Simulation summary

1. TiN (100), bare, WOCl4 adsorbed on a full inhibitor layer of butanethiol (bound by BuSH → C4H9S* + ½ H2; 5.6 per nm²), 1.78 nm² cell: r2SCAN+rVV10 (remark: not checked against measurements; the adsorbed precursor is ionized, so this holds only at about one per cell; the reference layer relaxed to a lower form) adsorption energy of the intact molecule, negative when bound -0.78 eV
2. bare ruthenium(0001), bis(ethylcyclopentadienyl)ruthenium adsorbed on a full inhibitor layer of butyltrihydroxysilane (bound by Si(nBu)(OH)3 → SiC4H11O3* + ½ H2; 5.1 per nm²), less one molecule per cell,, 1.57 nm² cell: r2SCAN+rVV10 (remark: not checked against measurements; the reference layer relaxed to a lower form) adsorption energy of the intact molecule, negative when bound -0.59 eV
3. amorphous SiO2 with 4.1 OH per nm², Co(CO)3(NO) adsorbed on a full inhibitor layer of (dimethylamino)trimethylsilane (bound by SiMe3(NMe2) + H* → SiC3H9* + C2H7N; 2.8 per nm²), less one molecule per cell,, 1.45 nm² cell: rev-vdW-DF2//r2SCAN+rVV10 (remark: not checked against measurements; one patch of a glass that a learned potential made; the slab has a lower form) adsorption energy of the intact molecule, negative when bound -0.45 eV
4. bare W(110), dimethylbis(methylcyclopentadienyl)hafnium adsorbed on a full inhibitor layer of (dimethylamino)trimethylsilane (bound by SiMe3(NMe2) → SiC5H14N* + ½ H2; 2.0 per nm²), less one molecule per cell,, 1.48 nm² cell: rev-vdW-DF2//r2SCAN+rVV10 (remark: not checked against measurements) adsorption energy of the intact molecule, negative when bound -1.50 eV
5. bare copper(111), TiBr4 adsorbed on a full inhibitor layer of aniline (bound by aniline → C6H6N* + ½ H2; 5.4 per nm²), less one molecule per cell,, 1.48 nm² cell: optB88-vdW//r2SCAN+rVV10 (remark: not checked against measurements) adsorption energy of the intact molecule, negative when bound -0.59 eV
6. pristine amorphous HfO2, bis(ethylbenzene)molybdenum adsorbed, 1.19 nm² cell: HSE06-D3(BJ)//r2SCAN+rVV10 (remark: not checked against measurements; crowded by its periodic images; one patch of a glass that a learned potential made) adsorption energy of the intact molecule, negative when bound -1.88 eV
7. amorphous Si3N4, surface groups: 4.3 NH2/nm² + 4.3 NH/nm², tetrakis(dimethylamido)hafnium adsorbed on a full inhibitor layer of phenol (bound by phenol → C6H5O* + H*; 1.7 per nm²), 1.16 nm² cell: optB88-vdW//r2SCAN+rVV10 (remark: not checked against measurements; one patch of a glass that a learned potential made; the slab has a lower form) adsorption energy of the intact molecule, negative when bound -1.41 eV